At the r2SCAN+rVV10 level, a (11-20)-oriented surface of ordered K2Mg0.5Cd0.5Sn in P-6m2 (t_film = 7.8 Å) shows a conduction band minimum below the vacuum level of 2.60 eV. According to GGA-PBEsol, ordered Sn0.3Ge0.3Si0.4 in Imm2 (remark: doubtful: it relaxed to a cell whose proportions differ from the given one's by over 8%) has an atomic volume of 24.8 A^3/atom.